Calculated properties

At the HSE06 level, MgSbSeSI (C2/m) (remark: doubtful: it includes the strain energy of another functional's geometry) shows an enthalpy of mixing ΔH<sub>mix</sub> from the C2/m end members MgSbSe<sub>2</sub>I and MgSbS<sub>2</sub>I of 3.500 meV per atom.